DFT results

According to rev-vdW-DF2, SiH<sub>3</sub>SiH<sub>2</sub> on a ScSi(010) surface terminated by both Sc and Si atoms (indexed with c < a < b) has a net Bader charge on the adsorbate of -0.88 e, a work function change on adsorption (one adsorbate per 1.16 nm²) of 0.64 eV and a highest harmonic wavenumber of the adsorbate of 2076 cm-1.